First-principles data

r2SCAN+rVV10 run on free-standing (001) slab of monoclinic (P21/c) ZrO₂ with 6 cation layers, both in-plane lattice parameters strained by -3%, bare faces (remark: not checked against measurements) finished: in-plane normal stress of the equally strained bulk along the 4.98 Å lattice vector (positive in tension) = -13.58 GPa, in-plane stress σ orthogonal to the 4.98 Å cell vector (bulk reference at the same strain, + tensile, − compressive) = -10.69 GPa, absolute in-plane shear stress of the equally strained bulk along the 4.98 Å lattice vector = 0.01 GPa, diagonal component of the surface stress tensor along the 4.98 Å cell edge (tension positive) = 4.11 N/m, surface stress σ_s perpendicular to the 4.98 Å cell vector (negative if compressive) = 4.74 N/m, magnitude of the surface shear stress along the 4.98 Å cell edge = 5.19 N/m